First-principles data

crystal & space group & case & method & result \\
\hline
SrPt3P & P4mm & - & vdW-DF2 & energy of formation -0.88 eV/atom \\
tetragonal ScYO2S & P4mm, No. 99 & - & TPSSh & calculated band gap 4.15 eV \\
rhombohedral Sn2PbSrO6 & R3, No. 146 & under uniaxial strain of +0.8% in the [0001] direction & r2SCAN & lattice constant a 5.567 Å; lattice constant c 17.00 Å; density 6.861 g/cm³; mean distance to the nearest neighbour 2.134 Å; shortest distance from Pb to its first shell of neighbours 2.348 Å; longest distance from Pb to its first shell of neighbours 2.348 Å \\
orthorhombic AuZnRbS2 & Cmme, No. 67 & - & RS-DDH & calculated smallest direct gap 3.291 eV \\
trigonal Zn2CdTe3 & P31m, No. 157 & - & PET-OMat-S (machine-learned potential) & shear modulus (Hill average) 18.21 GPa; Young's modulus (Hill average) 47.30 GPa; elastic constant C11 64.50 GPa; elastic constant C12 30.14 GPa; elastic constant C13 21.40 GPa; elastic constant C33 77.84 GPa \\
Mg2GaSbN4 & Pmn21 & - & r2SCAN & volume 12.8 Å³/atom \\
monoclinic Ca6SeTe3S2 & C2, No. 5 & - & HSE06 & density 3.754 g/cm³; mean distance to the nearest neighbour 2.946 Å; lattice constant a 7.473 Å; lattice constant b 12.95 Å; lattice constant c 7.465 Å; β of the conventional cell 110.1 ° \\
orthorhombic Mn2CaNP & Cmcm, No. 63 & - & mBEEF & net moment 0.64 μB/atom \\